r2SCAN+rVV10 gives Si(100)-(2×1) with one OH and one H on each dimer (OH all on the same side of the row) and adsorbed CF2 (coverage 0.85 per nm², reacted: CHF2 (with H from the surface, on O)) (remark: not checked against measurements; other products may be lower) a reactive adsorption energy from the gas (negative if exothermic) of -2.85 eV.